First-principles data

crystal	space group	functional	remark	magnetic moment per atom [μB per atom]
NbCr4Al8	I4/mmm	r²SCAN	-	0.0
ZrPd₂	I4/mmm	r²SCAN	-	0.0
Ni₂Cr₂Se₅	C2/m	r²SCAN+rVV10	-	0.0
Mn₃Zn₂Ge₅	Amm2	r²SCAN	-	0.1
ScTi₃Co₃Pd₉	R3̄m	r²SCAN	the magnetic order is undecided	0.2
CsLaFe₁₂O₂₀	F23	r²SCAN+U	-	0.0
NiAs-type MgSe	P63/mmc	r²SCAN+rVV10	-	0.0
Be4BP	R-3m	r²SCAN	-	0.0